| Formula | System | Method | Remark | Defect level (0/-1) above E_V of a-Si3N4 [eV] |
|---|---|---|---|---|
| N vacancy near the interface of SiO2 on Si3N4 (model 2) | in the amorphous Si3N4, 0.0 Å away from interface 1 | TASK | one site in one model; the same calculation in HSE06 missed its lab check | 2.62 |